Calculated properties

Ge6SnSe8 in R-3, rhombohedral by B3PW91 → calculated energy gap 1.3 eV
Al4AsSb3 in Pmm2 by HSE → calculated energy gap 1.5 eV
Ni5GaSe2 in I4/mmm, -2% biaxial strain in the (001) plane by HSE → calculated energy gap 0.0 eV
niobium diselenide (NbSe2) in P63/mmc, hexagonal by r²SCAN-L → calculated energy gap 0.0 eV; vs experiment: NbSe2 (trigonal prismatic polymorph): band gap 0 eV (a metal, no gap)
IrNiAg3Ru2 in Cm, monoclinic by HSE → calculated energy gap 0.0 eV
PuGa in P4/mmm, tetragonal by HSE (remark: not the ground state) → calculated energy gap 0.0 eV
Ca2Ge3O8 in C2/m, monoclinic by LDA → calculated energy gap 3.1 eV
super-tetragonal BFO, +3% axial strain in the [100] direction by HSE → calculated energy gap 2.8 eV
C10H8N2S in P-1, triclinic, 1.5 GPa by LDA → calculated energy gap 2.7 eV
ordered VPtSe2.5Te1.5 in P3m1, trigonal, keeping the Ta2Pt2Se5Te3 lattice by PBEsol+DMFT → calculated energy gap 0.0 eV
CrMoB2 in Amm2, orthorhombic by mBEEF → calculated energy gap 0.0 eV
Mn2FeGa3 in P4/mmm, tetragonal by r²SCAN → calculated energy gap 0.0 eV
C10H10Br4N2Pt in C2/m, monoclinic, keeping the C10H10Cl4N2Pt lattice by GW (G0W0@HSE06) → calculated energy gap 2.9 eV
Rb2LaBiS4 in P2/m, monoclinic, 1 GPa by GGA-PBEsol → calculated energy gap 1.9 eV
MoTiSn2Se8 in C2/m, monoclinic by OFR2 → calculated energy gap 0.0 eV
HfSc5Ru8In2 in P2/m, monoclinic by HSE → calculated energy gap 0.0 eV
PtNi3Al4 in Im-3m, cubic by HSE → calculated energy gap 0.0 eV
Ca2SnO4 in Pbam, +3% biaxial strain in the (100) plane by HSE → calculated energy gap 4.3 eV; vs experiment: unstrained Ca2SnO4 (Pbam): band gap 5.05 eV
NbOBr2 in C2 by rev-vdW-DF2 → calculated energy gap 0.8 eV
Sc3Cu4 in I4/mmm, tetragonal, (001)-plane biaxial strain: +1.6% by GGA-PBEsol → calculated energy gap 0.0 eV
Y6WS12 in R-3, rhombohedral, (0001)-plane biaxial strain: -1.6% by r²SCAN0 → calculated energy gap 2.1 eV
WNb2Cr2N5 in Imm2, orthorhombic by HSE12 → calculated energy gap 0.0 eV
ordered Mg0.25Cd0.5Zn0.25Se in P1, triclinic by HSE → calculated energy gap 2.1 eV
ZnSb2Te in R3m, rhombohedral by PBE0 → calculated energy gap 0.7 eV
NaCl-type zinc polonide by GAM → calculated energy gap 0.0 eV
MnFe in P-3m1 by rev-vdW-DF2 → calculated energy gap 0.0 eV
PtSeBr in C2/m, monoclinic by HSE → calculated energy gap 2.1 eV
wolframite-type InVO4 in P2/c, +2.4% biaxial strain in the (001) plane by AM05 → calculated energy gap 1.6 eV
Ba2SrRhSe6 in Fm-3m by TM → calculated energy gap 0.0 eV
ZnAg2C2O6 in P-3 by DD-r²SCANH → calculated energy gap 4.7 eV
Au2CdSiSeTe3 in P1 by r²SCAN → calculated energy gap 1.2 eV
CS14 in R-3m, rhombohedral, 0.5 GPa by HSE06+D3 → calculated energy gap 3.6 eV